DFT results

Compound, Symmetry, System, Method, Remark, Result, experiment
Fe3ZrGe2, No. 191, -, r²SCAN, -, bulk modulus B 148 GPa, -
HgCu2SiTeS3 (010), No. 8, -, r²SCAN, -, surface energy γ 0.39 J m⁻², -
BaSiP2, No. 122, -, "the study of doping limits (r2SCAN, against HSE06's band edges)", -, p-type doping limit relative to the valence band maximum -0.42 eV; depth of the n-type pinning level below the bottom of the conduction band 0.08 eV, -
AgGeAsSe, No. 160, -, r2SCAN+rVV10, -, net spin moment 0.00 μ_B/atom, -
BaHfB2O6, No. 167, -, r2SCAN+rVV10, -, density 5.61 g/cm3; energy relative to competing phases -15 meV per atom; E_coh per atom 7.11 eV per atom, -
Sb2AsS2 (20-1), No. 12, slab: large, the study of adsorption in HSE06 (starting from r2SCAN+rVV10's structures), -, ΔE_ads(N2) at the HSE06 level -0.05 eV, -
MgO, -, element: O, r2SCAN+U, -, energy to create one oxygen vacancy on a crystal facet 6.80 eV, -
BaIr2Ga2, Fddd, -, r²SCAN, -, net spin moment 0.00 μ_B/atom, -
Ta3Be2, P4/mbm, -, r²SCAN, -, density 13.24 g/cm3; energy relative to competing phases -4 meV per atom; E_coh per atom 6.50 eV per atom; density of states at the Fermi energy 0.69 per eV per atom, density = 13.27 g/cm³ (X-ray density)
Nb5Ti5Ge6, No. 38, -, r²SCAN, -, modulus of elasticity in shear 61 GPa; modulus of elasticity in tension 162 GPa, -
ZrGeTe4, No. 36, -, r2SCAN+D4, -, energy barrier for interlayer sliding 4.91 meV/Å^2, -
CrInTeO6, No. 150, -, r2SCAN+U+rVV10, the magnetic order is undecided, net spin moment 0.11 μ_B/atom, -
VMnCuO4, No. 63, -, r2SCAN+U, -, energy to create one oxygen vacancy on a crystal facet 4.79 eV, -
Ag4Cu8PtP3S16, P1, -, r²SCAN, the magnetic order is undecided, maximum on-site magnetic moment 0.19 μB; μ0M 0.02 T, -
Si3C, No. 115, -, r²SCAN, -, modulus of elasticity in shear 96 GPa; modulus of elasticity in tension 231 GPa, -
Bi2SrTe4, No. 166, -, r2SCAN+rVV10, -, density 6.72 g/cm3; energy relative to competing phases 41 meV per atom; E_coh per atom 3.15 eV per atom, -